Simulation summary

Calculations on CoFeB in Ima2 with DFT (PBEsol) yield an atomic volume of 9 Å³/atom.

Calculations on ScIn₂AlO₆ in R3 (biaxially strained by -1.2% in the (0001) plane) with MACE-MPA-0+D3(BJ) (machine-learned potential) yield an atomic volume of 11 Å³/atom.